Calculated properties

Calculations on a neutral Ti-on-Mg antisite in Mg2TiIn3S8 (space group R-3m) (28-atom cell, from the pure elements) with r2SCAN meta-GGA yield a ΔEf of 0.91 eV.
Calculations on a (010)-oriented surface of silver indium ditelluride (space group Pna2_1) (4.5 Å film) with DFT-LDA (remark: doubtful: it includes the strain energy of another functional's geometry) yield a specific surface energy of 0.38 J m⁻².
Calculations on Rb incorporated on the Cs sublattice in MoCs2Cl4Br2 (space group I4/mmm) (1 in 8) with r2SCANh (remark: doubtful) yield a calculated largest spacing between adjacent energy levels near the Fermi level of 1.106 eV.
With r2SCAN meta-GGA, we obtain for Hf incorporated on the Ca sublattice in Al9Y2Ca (space group R-3m) (1 in 4) a cell parameter a of 5.587 angstrom, a lattice constant c of 26.21 angstrom, a doped-site bond distance d_avg, averaged over the 20 nearest neighbours of 3.453 angstrom and a volumetric strain based on volume per atom of -0.758 %.
Calculations on a (001)-oriented surface of Al3NiY (space group Pnma) (15.8 Å film) with r2SCAN meta-GGA yield a DOS within ~0.2 eV of EF of 0.406 states/eV per atom.
With r2SCAN meta-GGA, we obtain for neutral antisite Co on the Cu sublattice (next to 8 Al, 5 Cu and 1 Ru) in Al5Cu2CoRu2 (space group P4mm) (40-atom cell) a DOS within ~0.4 eV of EF of 0.423 states/eV per atom and a DOS spin polarization near EF of -7.89 %.
With PBEsol+DMFT, we obtain for the (100) surface of TiTaSi (space group P4/nmm) (10.7 Å film) a largest screened d-shell local moment in the paramagnetic phase of 0.438 μB, an instantaneous d-shell moment (maximum over sites) of 1.687 μB and a ratio of the quasiparticle effective mass to the band mass of 1.237.
With RPA@PBEsol, we obtain for V4CoRu3 (space group Im-3m) (remark: doubtful: it includes the strain energy of another functional's geometry) an enthalpy of formation of -0.24 eV/atom.
With HSE06 hybrid DFT, we obtain for a neutral native Sn interstitial in Sn4AsTe2S (space group P2/m) (32-atom cell) a DOS within ~0.4 eV of EF of 0.221 states/eV per atom.
Calculations on a (010)-oriented surface of Ga3In2As3Sb2 (space group Cm) (6.4 Å film) with HSE06 hybrid DFT yield a calculated minimum direct band gap of 1.153 eV.
With r2SCAN+rVV10, we obtain for a neutral native Ba interstitial in ZrScBa2O6 (space group Fm-3m) (30-atom cell, from the pure elements) a ΔEf of 2.07 eV.
Calculations on Al2Cu2ZnTe6 (space group P1) with GAM yield a DOS within ~0.4 eV of EF of 0.467 states/eV per atom.